Calculated properties

crystal & symmetry & case & theory & remark & Fermi contact hyperfine parameter a of ¹¹⁵In [MHz] & anisotropic ¹¹⁵In hyperfine interaction constant b (A∥ = a + 2b) [MHz] \\
\hline
bixbyite In$_2$O$_3$ & Ia-3 & sulfur replacing oxygen, charge +1, spin 1/2, about C1 symmetry, nucleus: In with 5 O at 2.09 to 2.22 Å and 1 S at 2.81 Å, 2.81 Å from the atom with the most spin & r²SCAN on HSE06 geometries & this charge is never the stable one; the isotropic part lacks core polarization & -55.5 & 7.99 \\